DFT results

* a (001) superlattice of perovskite SrTiO3 and SrHfO3, 1 and 1 cation planes in turn, stress-free: GGA-PBEsol (remark: not checked against measurements) formation energy relative to 0.5 perovskite SrTiO3 + 0.5 perovskite SrHfO3 59.3 meV per formula unit